reaction O2* → 2 O* on Ru(0001) precovered with 1.3 dmbd per nm², 1.59 nm² cell, dmbd: 2,3-dimethylbutadiene by rev-vdW-DF2 (remark: this method missed its lab check on clean surfaces' barriers; an adsorbed state may be short-lived) → activation barrier relative to the adsorbed reactant 0.03 eV
the aqueous cleavage of the Si-H bond of Si(SiH3)(NH2)(OH)-H (a cluster model of silicon with nitrogen) by F⁻, 3 further explicit waters, etchant at 1 mol/L, associative path by ωB97M-V/SMD//B3LYP-D4 (remark: this method missed its lab check) → ΔE(IM3, adduct) relative to separated reactants -62.1 kJ mol⁻¹, ΔEel(separated reactants → TS4, Si–H scission) -5.9 kJ mol⁻¹, electronic energy of the fourth intermediate relative to the separated reactants (with the bond broken and a new group on the center) -38.9 kJ/mol, electronic energy of the fifth transition state relative to the separated reactants (H transfer) -24.1 kJ/mol, product complex (PC) electronic energy relative to infinitely separated reactants -108.9 kJ mol⁻¹
isolated Cs⁰–Lu⁰ atom pair, lowest electronic state found, unrestricted calculation by scalar-relativistic MP2 (remark: unlike r2SCAN's) → N↑ − N↓ at 1.4 Å separation 2, N↑ − N↓ at 1.5 Å separation 2, N↑ − N↓ at 1.6 Å separation 2
bare TiN(100) slab, reaction MoO2Cl2 → MoO2Cl* + Cl* at a full inhibitor layer of trichloro(propyl)silane (bound by Si(nPr)Cl3 → SiC3H7Cl2* + Cl*; 1.7 per nm²), less one molecule per cell,, 1.78 nm² of surface per supercell by optB88-vdW//r²SCAN+rVV10 (remark: not checked against measurements; its electronic state is in doubt) → ETS relative to the separated reactants -2.86 eV, activation barrier relative to the adsorbed state 1.05 eV, transition-state energy difference between the inhibited and uninhibited surfaces (inhibited − uninhibited, each at its best site) 0.62 eV, reaction energy with the products still adsorbed, referenced to the separated reactants -3.02 eV
TiCl4 adsorbed on bare NiO(100), coverage 0.73 per nm², intact by r²SCAN+rVV10 (remark: not checked against measurements; no Hubbard U) → E_slab+ads − E_slab − E_ads,free -2.83 eV
wurtzite Al0.75Sc0.25N in which Zn replaces 18.8% of the cations and 6.25% of the N sites are left vacant for charge compensation, single-domain, fully relaxed Al27Sc12Zn9N45 supercell, one special quasi-random structure by r2SCAN (remark: not checked against measurements) → elastic stiffness coefficient c11 (Voigt notation) 258 GPa, elastic stiffness coefficient c12 (Voigt notation) 125 GPa, elastic stiffness coefficient c13 (Voigt notation) 108 GPa, elastic stiffness coefficient c33 (Voigt notation) 189 GPa, elastic stiffness coefficient c44 (Voigt notation) 80 GPa
(100) facet of HfF4, reaction Hf* + 4 F* + 2 Sn(acac)2(g) → Hf vacancy + HfF2(acac)2(g) + 2 SnF(acac)(g) at a top Hf atom (originally bonded to 6 F), periodic surface cell, 1.52 nm² in area by ωB97M-V//r²SCAN+rVV10 (remark: r2SCAN+rVV10 missed its lab check on which materials etch) → overall reaction energy per atom removed 2.63 eV
the reaction MoO2(CH3)Br* + H* → MoO2Br* + CH4* on Mo(111) by RPBE//rev-vdW-DF2 → ΔE‡ from the separately adsorbed reactants 0.72 eV
amorphous Ga2O3, Ga atom (bonded to 5 O at 1.88 to 2.01 Å) (the highest in coupling of 3 such), defect-free, quenched sample 3 by HSE06 on r²SCAN geometries (remark: such values missed their lab check; a learned potential made the glass) → ⁷¹Ga C_Q 19.3 MHz
amorphous In-Zn oxide (In:Zn = 1:2), O atom (bonded to 2 In and 2 Zn; 2.79 Å from the defect) at interstitial H (charge +1; as a hydroxyl; nearest metals Zn at 2.3 Å, In at 2.6 Å, In at 2.8 Å, In at 2.9 Å and Zn at 3.2 Å) by LAK on r²SCAN geometries (remark: such values missed their lab check; a learned potential made the glass) → ¹⁷O quadrupolar coupling constant C_Q 2.45 MHz
(0001)-oriented GaN with OH (θ = 0.75) and H2O (θ = 0.25) preadsorbed on separate top Ga atoms, plus HF adsorbed at an areal density of 7.6 × 10¹⁴ cm⁻², periodic surface cell, 1.05 nm² in area by HSE06//r²SCAN+rVV10 (remark: a rebuilt layer, which a real surface needn't reach; the polar slab has an unscreened field; the starting surface has a lower form) → vacuum-referenced VBM of the slab's upper half -8.07 eV, LUMO level of the upper half of the slab relative to vacuum -3.73 eV
O vacancy near the interface of monoclinic HfO2(001) on amorphous SiO2, distance to interface 2 = 6.2 Å, in a-SiO2, Si coordination number 2 by HSE06 (remark: one site in one model; shallow levels aren't counted; includes a wider rearrangement of the stack) → lowest-formation-energy charge state at the VBM of monoclinic HfO2 2 e, thermodynamically stable charge q with EF at EC of monoclinic HfO2 0.00 e
the gas-phase dissociative electron attachment e⁻ + (CF3)2CHOH → CF3CHCF3 + OH⁻, parent molecule: hexafluoroisopropanol by CCSD(T)//ωB97X-D3(BJ) (remark: not checked against measurements) → reaction threshold energy from thermochemistry at 0 K 2.31 eV
native oxide of molybdenum, modeled as amorphous MoO3 with 4.1 OH per nm², butanethiol adsorbed, 1.46 nm² of surface per supercell by optB88-vdW//r²SCAN+rVV10 (remark: not checked against measurements; one patch of a glass that a learned potential made) → molecular E_ads, negative for exothermic adsorption -1.03 eV
fluorinated monoclinic ZrO2(-111) surface with 18.0 F atoms per nm², recoil ejection of O from the surface, O atom 1.89 Å below the topmost atom, with 3 O-Zr bonds to the surface, recoil along the outward surface normal, 1.33 nm² cell, 0 K by HSE06 on r²SCAN geometries (remark: not checked against measurements) → frozen-geometry removal energy E_rem of neutral O 9.22 eV
a-MoO3 vs. a-SiO2 substrate pair (the former modeling Mo native oxide with 4.1 OH/nm², the latter with 4.1 OH/nm²), initial uptake of HfCl4 with no inhibitor, under 10 Pa of precursor by transition-state theory on HSE06-D3(BJ)//r²SCAN+rVV10 (no better than guessing on published processes) (remark: r2SCAN+rVV10 missed its lab check on sticking probabilities; first steps on ideal surfaces, not a film's selectivity; one patch of a glass that a learned potential made; the slab has a lower form; this approach missed its lab check on selectivity) → log10 of the uptake rate on oxidised Mo over that on SiO2 at 150 °C -0.2, log10 of the uptake rate on oxidised Mo over that on SiO2 at 250 °C -0.4, log10 of the uptake rate on oxidised Mo over that on SiO2 at 350 °C -0.7
rutile (TiO2), Br dopant on an O site by HSE06 (remark: the host's gap is unsure; this method missed its lab check) → (+/0) level relative to the valence band maximum 3.23 eV, (+/0) level's depth below the conduction band minimum 0.18 eV
Tl-1212 TlSr2CaCu2O7, at the r2SCAN equilibrium geometry by r²SCAN + Boltzmann transport with a constant mean free path (remark: not checked against measurements) → relative resistivity change in a transverse magnetic field (orbital effect, averaged over three axes, B times mean free path of 100 T nm) 0.78 %, relative resistivity change in a transverse magnetic field (orbital effect, averaged over three axes, B times mean free path of 1000 T nm) 36 %, orbital Δρ∥/ρ0 averaged over three axes at Bℓ = 100 T·nm 0.21 %, orbital Δρ∥/ρ0 averaged over three axes at Bℓ = 1000 T·nm 10 %
InP, vacancy-Si pair (V_In–Si_In), lowest-energy structure on the migration pathway by r2SCAN (remark: this method missed its lab check) → relaxation volume ΔV_rel of the -2 charge state, Fermi energy at the valence band edge -37.4 Å3, trace of the relaxation volume tensor for q = -2, EF at the CBM -64.8 Å3
the product complex of the gas-phase ligand exchange TiCl4 + Al(CH3)3 → Ti(CH3)Cl3 + Al(CH3)2Cl, singlet by ωB97X-D3(BJ) → distance between the Al and Cl atoms that become bonded in the reaction 2.27 Å, MBO(Al–Cl) for the bond formed during the reaction 0.64
8-formula-unit anatase TiO2 cell containing 1 substitutional Sc_Ti and 1 interstitial Li_i, lowest-energy configuration found, zero stress, space group P1, axes of the ideal anatase cell with a ≤ b by PBEsol (remark: not checked against measurements; functionals give different space groups; includes local shifts around the defects) → mean polar displacement Δ_Ti along a 0.014 Å, average b-axis polar displacement of titanium atoms 0.010 Å, mean polar off-centring of titanium along the c axis 0.002 Å
2×1-reconstructed Si(001), otherwise H-terminated, reaction Si3H8(g) → SiH(SiH3)2* + H* (dissociative adsorption; SiH(SiH3)2 goes to the Ge atom and H to the Si atom) at the two atoms of one dimer (bare Si and bare Ge), slab model with a 2.36 nm² lateral cell by transition-state theory on rev-vdW-DF2//r²SCAN+rVV10 (remark: r2SCAN+rVV10 missed its lab check on barriers) → log rate (base 10, s⁻¹ per free site) with the gas at 1 Torr as the initial state, at 400 °C 2.1, log rate (base 10, s⁻¹ per free site) with the gas at 1 Torr as the initial state, at 600 °C 1.8, log rate (base 10, s⁻¹ per free site) with the gas at 1 Torr as the initial state, at 800 °C 1.7, log rate (base 10, s⁻¹ per free site) with the gas at 1 Torr as the initial state, at 1000 °C 1.6, log₁₀ of the first-order rate constant for reaction from the adsorbed state, in s⁻¹, at 400 °C 10.0, log₁₀ of the first-order rate constant for reaction from the adsorbed state, in s⁻¹, at 600 °C 10.5
isolated F⁰–I⁰ atom pair, ΔE = E_pair − ΣE_atom, lowest electronic state identified by scalar-relativistic PBE0 (remark: not checked against measurements) → pair interaction energy at an interatomic distance of 1.1 Å 43.22 eV, pair interaction energy at an interatomic distance of 1.2 Å 24.02 eV, pair interaction energy at an interatomic distance of 1.3 Å 12.42 eV, pair interaction energy at an interatomic distance of 1.4 Å 5.475 eV, pair interaction energy at an interatomic distance of 1.5 Å 1.385 eV, pair interaction energy at an interatomic distance of 1.6 Å -0.949 eV
Ti5Si3 (space group P63/mcm), exchange of a host Ti atom with a neighboring Ti vacancy, Ti(4d) → equivalent Ti(4d), d = 2.56 Å, jump vector (0, 0, 0.5) in units of a, b, c by RPBE + a wind-force scattering model (remark: the same calculation in r2SCAN missed its lab check; may be far off, as the crystal has few carriers; not relaxed in its magnetic state; its sign is often wrong in transition metals) → K (= Z*w·ρ, j ∥ jump direction, negative along the electron flow) -435 uOhm cm